Q: What does PET-OMat-S (machine-learned potential) give for BaIr2Sb2 [I4/mmm]?
A: The bulk modulus is 59 GPa.

Q: What does DFT (r2SCAN) give for ordered Al0.25In0.75 [P6_3/mmc]?
A: The energy of formation is 0.15 eV per atom.

Q: What does HSE06+D3(BJ) give for GaSe3Sn [P-31m] (biaxially strained by +1.5% in the (0001) plane, cell otherwise fixed)?
A: The computed smallest direct gap is 1.055 eV, the energy relative to the unstrained cell is 5.172 meV/atom and the mean in-plane stress, positive in tension is 2.240 GPa.

Q: What does DFT (r2SCAN) give for Al3NbRhRu3 [Amm2]?
A: The volume is 13.9 Å³ per atom.

Q: What does hybrid DFT (HSE06) give for Ir2PdZr [P4/mmm] (same cell size and shape as ZrIr2Ni) (remark: without LO-TO splitting)?
A: The top optical phonon is 248 cm⁻¹.

Q: What does vdW-DF3-opt1 give for Hf2S4Se2Zr [Cm]?
A: The volume is 22.8 Å³ per atom.

Q: What does hybrid DFT (HSE06) give for KLi2F3 [Immm] (+1.6% biaxial strain in the (010) plane, other dimensions held)?
A: The lowest optical phonon at the zone centre (negative if imaginary) is 118.3 cm⁻¹.

Q: What does HSE12 give for BrFr6IO2 [P-6m2]?
A: The volume is 43.0 Å³ per atom.

Q: What does DFT (PBEsol) give for AlMgY4Zn2 [R-3m] (remark: without LO-TO splitting)?
A: The top optical phonon is 251 cm⁻¹.

Task: estimate the AM05 result for ScZr2Al6 [P6/mmm] (remark: doubtful: it includes the strain energy of another functional's geometry).
Answer: energy of formation -0.46 eV per atom

Q: What does B1WC give for Al2Br6Ra [R3]?
A: The computed band gap is 4.39 eV.

Task: estimate the MS2 result for FrRb2Ag3Bi2 [R-3m].
Answer: computed smallest direct gap 1.249 eV

Q: What does SevenNet-l3i5 (machine-learned potential) give for ordered Cd0.5Zn0.5Se [P-4m2] ((001) in-plane biaxial strain of +1%)?
A: The volume is 26.9 Å³ per atom.

Q: What does DFT (r2SCAN) give for LaO12Ta2Y4 [Cm] (remark: doubtful: a missing or small moment may come from starting with too little spin, or none)?
A: The computed band gap is 0.00 eV.

Q: What does DFT (PBEsol) give for BaCaO5Sr3 [Cm]?
A: The bulk modulus is 91 GPa.

Q: What does DFT (r2SCAN) give for Pd3RhSc4 [P4/mmm]?
A: The resistivity from phonons at 300 K (in the basal plane) is 12.26 μΩ cm, the resistivity from phonons at 300 K (along c) is 10.92 μΩ cm, the electron-phonon coupling constant λ is 0.276 and the electrons' mean free path at 300 K is 9.206 nm.

Task: estimate the SOGGA result for CsFH [C2/m] (1.5 GPa).
Answer: lowest optical phonon at the zone centre (negative if imaginary) 35.33 cm⁻¹, mean electronic relative permittivity 2.420 and long-wavelength refractive index (mean over directions) 1.556

Q: What does DFT (r2SCAN) give for BeSTe2Zn2 [P6_3mc]?
A: The computed smallest direct gap is 1.012 eV.

Task: estimate the rMS-RPBEl result for ZnCd2HgSe4 [Pmm2].
Answer: energy of formation -0.46 eV per atom

Task: estimate the MACE-MPA-0 (machine-learned potential) result for CuH6IrK2 [P-3m1].
Answer: energy of formation -0.33 eV per atom

Q: What does SevenNet-l3i5 (machine-learned potential) give for CdF6Ir [R-3]?
A: The lowest optical phonon at the zone centre (negative if imaginary) is 79.18 cm⁻¹.

Task: estimate the TM result for ordered Mg0.8Cd0.2Te [I-4m2].
Answer: volume 33.4 Å³ per atom

Task: estimate the HISS result for Al2IrMo3Ta2 [P4mm].
Answer: computed band gap 0.00 eV

Task: estimate the DFT (r2SCAN) result for WZr4 [I4/m].
Answer: density of states within about 0.2 eV of the Fermi level 1.166 states/eV per atom